Calculated properties

formula, symmetry, theory, shear modulus [GPa], Young's modulus [GPa]
vacancy-ordered double perovskite potassium hexachlorotitanate, -, r²SCAN+rVV10, 11, 27
SrAg2Sn2, "I4/mmm, #139", r2SCAN, 15, 41
Ti2Rh5Al, Pbam, r2SCAN, 108, 279